DFT results

r2SCAN+rVV10 gives BaZnOS(010) on AlSb(100), fit 2 a work of separation W$_{sep}$ of 0.665 J/m^2, a d$_{min}$ (film–substrate) of 2.32 Å and an interfacial dipole energy of -1.28 eV.